DFT results

saddle point for the gas-phase AlF₃ + SiH(CH₃)₃ → AlHF₂ + SiF(CH₃)₃ ligand-exchange reaction, singlet-state reaction | ωB97X-D3(BJ) | Al-F distance (breaking bond): 1.75 Å | Al-F Mayer bond order (breaking bond): 0.71 | Si-H distance (breaking bond): 1.82 Å | Si-H Mayer bond order (breaking bond): 0.39 | Al-H distance (forming bond): 1.64 Å | Al-H Mayer bond order (forming bond): 0.56
a-Si₃N₄ surface model with NH₂ and NH terminations (areal densities of 4.3 and 4.3 nm⁻², respectively), band of the bend of NH bonded to two Si (one mode per cell) at the reacting site before the step N-H* + SiMe3(NMe2) → N-SiMe3* + HNMe2, cell area 1.2 nm² | r2SCAN+rVV10 (remark: not checked against measurements; one small patch, and a learned potential made the glass) | infrared intensity (per cell, field normal to the surface): 1.5 km/mol
the reactant complex of the gas-phase ligand exchange Sc(C2H5)2Cl + Zn(C2H5)2 → Sc(C2H5)3 + Zn(C2H5)Cl, singlet | ωB97X-D3(BJ) | Zn-Cl distance (bond that the reaction forms): 2.82 Å | Zn-Cl Mayer bond order (bond that the reaction forms): 0.14
W (space group Im3̄m, No. 229), Cu randomly substituted for W, 3.0 defects per 100 lattice sites | PBEsol | density: 19.4 g/cm³ | volume change from the perfect crystal with as many sites (uncertain by 0.5 points or more): -0.6 %
amorphous In-Ga oxide (In:Ga = 1:2), O atom (bonded to 1 In and 3 Ga; to 3 Ga without the defect; 2.42 Å from the defect) at an O vacancy holding one H (charge +1; as H on metal; the missing O was bonded to 1 In and 2 Ga; nearest metals Ga at 1.8 Å, Ga at 1.9 Å, In at 2.1 Å, Ga at 3.0 Å and Ga at 3.3 Å) | r2SCAN (remark: not checked against measurements; a learned potential made the glass; without the cell's charged background, about 0.2 eV higher per unit of positive charge; with the core hole its sign may differ) | initial-state O 1s binding-energy shift (relative to its element's mean in the defect-free film): 1.56 eV | initial-state O 1s binding-energy shift (relative to the same atom without the defect): 0.81 eV
Ga dangling bond (backed by two As and one O) with added OH near the interface of Al2O3 on Ga-terminated GaAs(001), within GaAs at 0.5 Å from interface 2, formed by Al₂O₃ and the lower GaAs(001) surface ending in a cation plane | HISS (remark: one site in one model; the site was built around H, so may be tight; a lower structure may be missing; not checked against measurements) | binding energy (positive if bound) relative to a free OH radical (charge 0 before and after): 4.29 eV | binding energy (positive if bound) relative to a free OH radical (Fermi level at the VBM of GaAs): 3.25 eV | binding energy (positive if bound) relative to a free OH radical (Fermi level at mid-gap of GaAs): 4.06 eV | binding energy (positive if bound) relative to a free OH radical (Fermi level at the CBM of GaAs): 4.01 eV
(101) surface of α-cristobalite SiO₂ with 4.9 Q³ silanols/nm², gain peak (mostly the O-H stretch of OH bonded to Si) in the infrared difference spectrum (after less before, reacting groups only, field normal to the surface, 20 cm-1 line width) of the step O-HfCl3* + H2 → O-HfHCl2* + HCl (earlier: HfCl4 binds at O-H and loses Cl as HCl), cell area 1.6 nm² | r2SCAN+rVV10 (remark: such values missed their lab check in r2SCAN+rVV10; the product may have lower forms) | harmonic wavenumber: 3795 cm-1
Ga₃AlP₄ (space group P4̄3m, No. 215), titanium on the aluminum site, ordered alloy | DD-RSH-CAM | distance from the Ti atom to its nearest neighbour, P (charge 0): 2.44 Å | displacement of the Ti atom from the lattice site (charge 0): 0.01 Å | distance from the Ti atom to its nearest neighbour, P (charge -1): 2.47 Å | displacement of the Ti atom from the lattice site (charge -1): 0.01 Å
bare Rh(111) substrate, ordered monolayer of the thiol C6H5F9S (R-SH → RS* + ½ H2, R = 1H,1H,2H,2H-perfluorohexyl), molecular coverage 3.22 nm⁻², 2 per periodic cell | optB88-vdW on rev-vdW-DF2 geometries (remark: not checked against measurements) | reaction energy per molecule (from the uncoated surface and the gas, negative if favourable): -2.63 eV
OsSi (space group Pm3̄m, No. 221), freestanding 0.44-nm-thick (100)-oriented thin film, atomic layers: 3, termination: Si on both faces | PBEsol on rescaled r2SCAN geometries | density of states at the Fermi level: 0.403 states/(eV atom)
third transition state in the aqueous cleavage of the Ge-N bond of GeF3-NH2 (a cluster model of the oxidised surface of a nitride of Ge) by OH⁻, 3 further explicit waters, etchant at 1 mol/L, associative path; at this point: 2 H transfers | ωB97M-V/SMD//B3LYP-D4 | Ge-N Wiberg bond order (bond to the leaving group): 0.63 | intrinsic atomic orbital charge on the central Ge: 1.77 e | intrinsic atomic orbital charge on the leaving N: -0.85 e
the reactant complex of the gas-phase protolysis Rh(hfac)(CO)2 + N2H4 → Rh(NH2NH)(CO)2 + Hhfac, singlet; Hhfac: hexafluoroacetylacetone (enol), hfac: hexafluoroacetylacetonate | ωB97X-D3(BJ) | entropy at 298 K and 1 bar relative to the separated reactants: -150.5 J/(mol K) | total Hirshfeld charge on the first reactant's atoms: -0.23 e